DFT results

The beryllium–phosphorus complex (Be<sub>Si</sub>–P<sub>Si</sub>) in 4H-silicon carbide in P6<sub>3</sub>mc (4H polytype, charge -1, on the Si site with 4 C at 1.88 to 1.89 Å and the Si site with 4 C at 1.89 to 1.90 Å, atom: P with 4 C at 1.76 to 1.84 Å, part of the defect) was studied in r2SCAN meta-GGA, where its ground-state Bader charge of P equals 2.34 e.